r²SCAN gives copper in Fm-3m, No. 225 (uniaxial tension along [100] superimposed on a constant hydrostatic pressure of 8 GPa, other stress components relaxed, stress and strain relative to the hydrostatic state) (remark: past the first instability in r2SCAN) a spacing of the Cu-Cu neighbours stretched most by the load at 40% strain in tension of 2.960 angstrom, a spacing of the Cu-Cu neighbours stretched most by the load at 42.5% strain in tension of 2.995 angstrom, a spacing of the Cu-Cu neighbours stretched most by the load at 45% strain in tension of 3.031 angstrom and a spacing of the Cu-Cu neighbours stretched most by the load at 47.5% strain in tension of 3.067 angstrom.